First-principles data

Within rev-vdW-DF2, the NiSi(111) slab with one O atom substituted at the Ni site 0.5 Å below its Ni/Si-terminated surface (cell edges b₀ < a₀ < c₀, O sits off the site in the optimized structure) is found to have a height h of O above the top atoms of the bare surface of 0.13 Å, an off-site relaxation distance of oxygen of 1.34 Å, a nearest-neighbor O–Si distance of 1.81 Å, a Bader charge on O of -1.65 e and a maximum atomic displacement d$_{max}$ in the host of 0.73 Å. A Hg atom occupying a Si lattice site in 4H-SiC (Si(h) site, total magnetization 1 μ_B (q = -1) and 0 μ_B (q = -2)) was studied in HISS + one-dimensional multiphonon theory with HSE06 coupling (remark: from an extrapolated curve; other routes probably dominate; such values missed their lab check badly, and real capture can be far faster), where its direct multiphonon hole capture cross-section at 300 K, charge state -2 equals 4.8e-22 cm².